Simulation summary

Q: What does r2SCAN ΔSCF on HSE06 geometries give for a Si atom (bonded to 1 O at 1.78 Å and 2 Si at 2.36 to 2.37 Å; 0.0 Å from the defect's centre; 0.3 Å into the Si from the interface) at a Si dangling bond (backed by two Si and one O) (charge -1; 0.3 Å into the Si from the interface) in a stack of HfSiO4 on Si(001) (remark: atoms' shifts narrowly missed their lab check; one small model of the interface; the frozen core made Si's shifts 12% too large in test molecules)?
A: The Si 2p core-level shift relative to the same atom in the defect-free structure is -1.49 eV.

Task: estimate the PBEsol on r2SCAN geometries result for Y substituted at the Ta position in non-crystalline Ta50N32O18 (averaged over sites) (remark: not checked against measurements; a learned potential made the glass; only 2 sites gave a value; sites were chosen for an easy hop of the host's atom).
Answer: solute–vacancy binding energy for an adjacent Ta vacancy (positive = attraction) 0.28 eV and vacancy-mechanism activation energy referenced to Ta self-diffusion, ΔEm − Eb with Eb positive for attraction -1.75 eV